O8 Pd1 Sn3 (space group Cmmm, no. 65)
functional: DFT-HSE06
computed band gap: 2.4 eV

C2 Mo1 N1 Sc2 (space group P6_3/mmc, no. 194), (10-12) surface
functional: DFT-r2SCAN
surface energy: 2.0 J/m2

Be1 Po1 (space group P6_3mc, no. 186), temperature: 300, mass of: Po, mass: 127.6
functional: Boltzmann equation in r²SCAN, with Po's mass set to 127.6
share of the lattice thermal conductivity that is tunnelling between modes at 300 K by the Boltzmann equation in r2SCAN, with one element's mass changed: 0.03 %
share of the heat-carrying phonons' scattering that is by four-phonon collisions at 300 K by the Boltzmann equation in r2SCAN, with one element's mass changed: 28.4 %
free path beyond which half of the heat is carried at 300 K by the Boltzmann equation in r2SCAN, with one element's mass changed: 233.6 nm
lattice thermal conductivity along a at 300 K by the Boltzmann equation in r2SCAN, with one element's mass changed: 72.32 W/(m K)
lattice thermal conductivity along b at 300 K by the Boltzmann equation in r2SCAN, with one element's mass changed: 72.32 W/(m K)
lattice thermal conductivity along c at 300 K by the Boltzmann equation in r2SCAN, with one element's mass changed: 71.65 W/(m K)

Se1 V2 (space group P4/nmm, no. 129)
functional: r²SCAN+rVV10
mean ε2 of the transitions between bands from 800 to 2500 nm: 43.0
mean absorption of a small sphere in water from 700 to 1350 nm: 4.6 μm² per μm³
mean absorption of a small sphere in water from 400 to 700 nm: 11.9 μm² per μm³

GeSiTe3 (space group P-31m)
functional: r²SCAN+D4
volume: 29 Å³/atom

Ga2 O5 Pt1 (space group C2/m, no. 12), temperature: 300
functional: DFT-r2SCAN
lattice thermal conductivity in its best direction at 300 K by the Boltzmann equation in r2SCAN: 32.12 W/(m K)
mean lattice thermal conductivity with one isotope of each element at 300 K by the Boltzmann equation in r2SCAN: 18.07 W/(m K)
share of the heat-carrying phonons' scattering that is by four-phonon collisions at 300 K by the Boltzmann equation in r2SCAN: 5.0 %
free path beyond which half of the heat is carried at 300 K by the Boltzmann equation in r2SCAN: 60.7 nm
lattice thermal conductivity along a at 300 K by the Boltzmann equation in r2SCAN: 6.76 W/(m K)
lattice thermal conductivity along b at 300 K by the Boltzmann equation in r2SCAN: 32.12 W/(m K)

Ag1 Ba1 Mg4 (space group Pmma, no. 51)
functional: DFT-r2SCAN
formation energy: -0.1 eV/atom

Sc3 Se1 Te2 (space group R-3m, no. 166), (01-18) surface
functional: DFT-r2SCAN
work function: 3.2 eV

Be4 Li1 Pd1 (space group F-43m, no. 216)
functional: DFT-PBEsol
resistivity at 300 K of a square wire 8 nm wide: 25.3 μΩ cm

O5 V2 (space group Cmm2, no. 35)
functional: r²SCAN+U+rVV10
density: 3.55 g/cm³
energy above competing phases: 37 meV/atom
experiment: O5 V2 (Pmmn): density = 3.36 g/cm³ (293 K)

D019 Ti3In (space group P63/mmc)
functional: DFT-r2SCAN
net magnetic moment: 0.0 μB/atom

Ir1 O16 Ru7 (space group Immm, no. 71)
functional: r²SCAN+DMFT at 600 K
resistivity's change with a tenth of the assumed scattering rate: 71 %